Simulation summary

formula & space group & case & theory & remark & substitutional energy [eV] \\
\hline
Sc3In3AlN7 & R3m & Y substituting for Sc (site 1 of 3), 1 in 9 & DFT-PBEsol & - & 0.8 \\
γ′-Co$_4$N & - & selenium incorporated on the nitrogen sublattice, 1 in 8 & DFT-PBEsol & doubtful: a label or description may not fit the structure that was computed & 3.1 \\
C6 Mo3 Si2 Ti1 & P3m1 & boron incorporated on the carbon sublattice (site 5 of 6), 1 in 24 & PET-MAD-S 1.6 (machine-learned potential) & - & 0.6 \\
zirconium palladium germanide ZrPd$_3$Ge$_2$ & Pmc2$_1$ & sodium incorporated on the zirconium sublattice, 1 in 4 & DFT-r2SCAN & - & 1.5 \\
3R-CuAlO$_2$ & - & bismuth incorporated on the copper sublattice, 1 in 13 & SevenNet-l3i5 (machine-learned potential) & - & 1.5 \\
Ge2 Si1 Ti6 & P31m & antimony incorporated on the silicon sublattice, 1 in 6 & OFR2 & doubtful: it includes the strain energy of another functional's geometry & 1.4 \\
ordered Mg$_{0.75}$Cd$_{0.25}$S & P$\bar{4}$3m & chlorine incorporated on the sulfur sublattice, 1 in 16 & DFT-r2SCAN & - & 1.5 \\
trigonal GeSb$_4$Te$_7$ & - & aluminum incorporated on the antimony sublattice (site 2 of 2), 1 in 16 & MS-B86bl & doubtful: it includes the strain energy of another functional's geometry & -0.6 \\
calcium zinc nitride Ca$_2$ZnN$_2$ & I4/mmm & copper incorporated on the zinc sublattice, 1 in 5 & DFT-PBEsol & - & 0.7 \\
intermetallic Mg$_3$La$_4$Ag & P4/mmm & palladium incorporated on the silver sublattice, 1 in 4 & DFT-HSE06 & - & -1.2 \\
intermetallic Ca$_5$Zn$_3$ & Fmmm & magnesium incorporated on the zinc sublattice (site 2 of 3), 1 in 12 & r2SCAN+SOC & doubtful: it includes the strain energy of another functional's geometry & 0.7 \\
iron aluminum silicide Fe$_2$Al$_3$Si & Fd$\bar{3}$m & germanium incorporated on the aluminum sublattice, 1 in 12 & optB86b-vdW & doubtful: it includes the strain energy of another functional's geometry & 0.8 \\
BaWO4 & C2/c & As substituting for W, 1 in 4 & DFT-r2SCAN & - & 6.1 \\
I1 Pd1 Te1 & P4$_2$/mmc & bromine incorporated on the tellurium sublattice, 1 in 8 & WC & doubtful: it includes the strain energy of another functional's geometry & 0.0 \\
Ge3 O9 Ti1 Zr2 & P3 & gallium incorporated on the germanium sublattice (site 2 of 3), 1 in 9 & DFT-r2SCAN & - & 0.4 \\
Al1 Ga2 N1 P2 & Cm & zinc incorporated on the gallium sublattice (site 1 of 4), 1 in 12 & DFT-PBEsol & - & 0.6 \\
iridium platinum germanide Ir$_3$PtGe$_4$ & Pm & ruthenium incorporated on the iridium sublattice (site 1 of 3), 1 in 12 & rev-vdW-DF2 & doubtful: it includes the strain energy of another functional's geometry & 0.3 \\
Al2 Co1 Mn2 Ni2 Pt1 & P$\bar{4}$m2 & cadmium incorporated on the manganese sublattice, 1 in 8 & vdW-DF2 & doubtful: it includes the strain energy of another functional's geometry & 1.4 \\
magnesium molybdenum nitride MgMoN$_2$ & P6$_3$/mmc & germanium incorporated on the magnesium sublattice, 1 in 8 & DFT-r2SCAN & - & 4.9 \\
In3 O8 P2 & I$\bar{4}$3d & silicon incorporated on the phosphorus sublattice, 1 in 8 & DFT-HSE06 & doubtful: it includes the strain energy of another functional's geometry & 1.2 \\
ScOCl & - & Br substituting for Cl in a sheet, 1 in 8 & DFT-r2SCAN & - & 0.5 \\
I1 Sb1 Se1 & P2$_1$/c & sulfur incorporated on the iodine sublattice, 1 in 12 & rev-vdW-DF2 & - & 1.5 \\
indium sulfide InS & Pnnm & tellurium incorporated on the sulfur sublattice, 1 in 16 & r2SCAN+rVV10+SOC & - & 1.1 \\
BaCaFe2O6 & P4/mmm & Cd substituting for Ca, 1 in 4 & DFT-PBEsol & - & 5.0 \\